DFT results

Within r2SCAN ΔSCF, the (N_C–Mg_Si) defect complex in 4H-silicon carbide (P6_3mc) (4H polytype, charge -1, on the Si site with 4 C at 1.88 to 1.89 Å and the C site with 4 Si at 1.88 to 1.90 Å, atom: Si with 1 N at 1.82 Å and 3 C at 1.87 to 1.88 Å, 1.8 Å from the defect) (remark: such values missed their lab check; the frozen core may make Si's shifts 10 to 20% too large) is found to have a Si 2p XPS chemical shift vs. the equivalent site in the defect-free crystal of 0.26 eV, a ΔEB(Si 2p) relative to the perfect-crystal Si site average of 0.25 eV, an initial-state contribution to the Si 2p core-level shift relative to the same site in the perfect crystal of 0.18 eV and a final-state term of the Si 2p CLS (referenced to the equivalent site in the defect-free bulk) of 0.08 eV.
Within r2SCAN ΔSCF on HSE06 geometries, a Si atom (bonded to 1 H at 1.42 Å and 3 N at 1.76 to 1.79 Å; 2.7 Å from the defect's centre; 2.2 Å into the amorphous Si3N4 from the interface at the metal face (0001) of Al0.25Ga0.75N) at interstitial H (charge -1; 0.9 Å into the amorphous Si3N4 from the interface at the metal face (0001) of Al0.25Ga0.75N) in a stack of Al0.25Ga0.75N/Si3N4 heterostructure formed on the polar surfaces of Al0.25Ga0.75N (remark: atoms' shifts narrowly missed their lab check; one small model of the interface; a bond of the stack has broken; the frozen core made Si's shifts 12% too large in test molecules) is found to have a Si 2p core-level shift relative to the same atom in the defect-free structure of -1.80 eV.
Within HSE06 ΔSCF, a Si atom (bonded to 3 O at 1.60 to 1.62 Å and 1 Br at 2.20 Å; bonded to the added Br; 3.2 Å into the amorphous SiO2 from the interface) at a Si dangling bond (backed by three O) with added Br (charge 0; 2.9 Å into the amorphous SiO2 from the interface) in a stack of SiO2/Si(001) (remark: atoms' shifts narrowly missed their lab check; one small model of the interface; the frozen core made Si's shifts 12% too large in test molecules; includes this model's interface dipole) is found to have a binding-energy shift of the Si 2p photoemission line from its mean position in the defect-free Si interior of 4.07 eV.
Within HSE06 ΔSCF, a Si atom (bonded to 4 C at 1.86 to 1.97 Å; 3.0 Å from the defect's centre; 3.8 Å into the 4H-SiC from the interface) at a Si vacancy (charge +2; 2.2 Å into the 4H-SiC from the interface) in a stack of SiO2 on (11-20) 4H-SiC (remark: atoms' shifts narrowly missed their lab check; one small model of the interface; includes a wider rearrangement of the stack; atoms move off their sites; the frozen core made Si's shifts 12% too large in test molecules) is found to have a Si 2p XPS peak shift toward higher binding energy relative to the mean line inside defect-free 4H-SiC of 1.02 eV.
The (Na_i–Au_Si) defect complex in silicon (charge -2, atom: Si with 3 Si at 2.32 to 2.40 Å, 1 Au at 2.44 Å and 1 Na at 2.76 Å, 2.4 Å from the defect) was studied in PBEsol ΔSCF on r2SCAN geometries (remark: such values missed their lab check; one k-point can split like atoms by about 0.3 eV; the frozen core may make Si's shifts 10 to 20% too large), where its EB(Si 2p) − EB(Si 2p, perfect crystal) equals -1.06 eV.
Within r2SCAN ΔSCF on HSE06 geometries, a Si atom (bonded to 1 O at 1.67 Å, 2 N at 1.73 to 1.77 Å and 1 Si at 2.36 Å; 1.3 Å from the defect's centre; 1.1 Å into the amorphous Si2N2O from the interface) at an O vacancy (charge 0; 0.5 Å into the amorphous Si2N2O from the interface) in a stack of Si2N2O on Si(001) (remark: atoms' shifts narrowly missed their lab check; one small model of the interface; the frozen core made Si's shifts 12% too large in test molecules) is found to have a Si 2p core-level shift relative to the same atom in the defect-free structure of -0.62 eV.
A Si atom (bonded to 1 O at 1.68 Å, 1 Ge at 2.41 Å and 2 Si at 2.41 to 2.58 Å; 1.4 Å from the defect's centre; 0.4 Å into the Si0.5Ge0.5 from the interface) at an O vacancy (charge 0; 0.7 Å into the amorphous SiO2 from the interface) in a stack of film of SiO2 on (001) Si0.5Ge0.5 fully strained to Si was studied in r2SCAN ΔSCF on HSE06 geometries (remark: atoms' shifts narrowly missed their lab check; one small model of the interface; the alloy is an ordered stand-in; the frozen core made Si's shifts 12% too large in test molecules), where its Si 2p core-level shift relative to the mean binding energy inside defect-free Si0.5Ge0.5 equals 1.57 eV.
A Si atom (bonded to 1 O at 1.67 Å and 2 Si at 2.38 Å; 2.1 Å from the defect's centre; 1.9 Å into the Si from the interface) at a Si vacancy (charge 0; 0.4 Å into the Si from the interface) in a stack of HfO2/Si(001) was studied in HSE06 ΔSCF (remark: atoms' shifts narrowly missed their lab check; one small model of the interface; the frozen core made Si's shifts 12% too large in test molecules), where its binding-energy shift of the Si 2p photoemission line from its mean position in the defect-free Si interior equals 1.24 eV.
A Si atom (bonded to 1 H at 1.58 Å, 1 O at 1.66 Å, 1 F at 1.70 Å and 2 Si at 2.34 to 2.39 Å; bonded to the added F; 0.9 Å into the Si from the interface) at a regular Si-Si bond with added F (charge -1; 1.0 Å into the Si from the interface) in a stack of Si4O5N2 on Si(001) was studied in r2SCAN ΔSCF on HSE06 geometries (remark: atoms' shifts narrowly missed their lab check; one small model of the interface; atoms move off their sites; a bond of the stack has broken; the frozen core made Si's shifts 12% too large in test molecules), where its binding-energy shift of the Si 2p photoemission line from its mean position in the defect-free Si interior equals 0.63 eV.
Within r2SCAN ΔSCF on HSE06 geometries, a Si atom (bonded to 1 F at 1.60 Å, 1 O at 1.64 Å and 2 Si at 2.33 Å; bonded to the added F; 0.6 Å into the Si from the Si/SiO2 interface at the channel's upper face) at a Si dangling bond (backed by two Si and one O) with added F (charge 0; 0.1 Å into the amorphous SiO2 from the Si/SiO2 interface at the channel's upper face) in a stack of HfO2/SiO2/Si(001) stack with La doping in the dielectric (remark: atoms' shifts narrowly missed their lab check; one small model of the interface; the frozen core made Si's shifts 12% too large in test molecules) is found to have a Si 2p core-level shift relative to the same atom in the defect-free structure of 0.85 eV.
A Si atom (bonded to 1 H at 1.61 Å, 1 Si at 2.31 Å and 3 Ge at 2.36 to 2.62 Å; bonded to the added H; 8.0 Å into the Si0.5Ge0.5 from the other interface) at interstitial H (charge -1; 7.9 Å into the Si0.5Ge0.5 from the interface) in a stack of pseudomorphic Si0.5Ge0.5 on Si(001) was studied in PBEsol ΔSCF on HSE06 geometries (remark: atoms' shifts narrowly missed their lab check; one small model of the interface; the frozen core made Si's shifts 12% too large in test molecules), where its Si 2p core-level shift relative to the same atom in the defect-free structure equals -0.43 eV, its ΔEB^initial(Si 2p) vs. the same atom without the defect equals -0.49 eV and its final-state (screening) contribution to the Si 2p binding energy shift relative to the same atom in the defect-free structure equals 0.06 eV.
Within PBEsol ΔSCF on HSE06 geometries, a Si atom (bonded to 4 O at 1.58 to 1.69 Å; 6.6 Å from the defect's centre; 0.9 Å into the amorphous SiO2 from the interface) at an O vacancy with added H (charge +3; 1.4 Å into the amorphous SiO2 from the interface) in a stack of (100)-oriented orthorhombic Hf0.5Zr0.5O2 on amorphous SiO2 (remark: atoms' shifts narrowly missed their lab check; one small model of the interface; the alloy is an ordered stand-in; includes a wider rearrangement of the stack; atoms move off their sites; the passivant doesn't stay bonded at the defect; the frozen core made Si's shifts 12% too large in test molecules) is found to have a silicon 2p binding energy minus its average over the interior of the amorphous SiO2 lacking the defect of 0.49 eV, a Si 2p ΔBE (initial-state part, ref. mean BE inside a-SiO2 without the defect) of 0.92 eV and a screening contribution to the Si 2p binding-energy shift with respect to the average inside the a-SiO2 without the defect of -0.43 eV.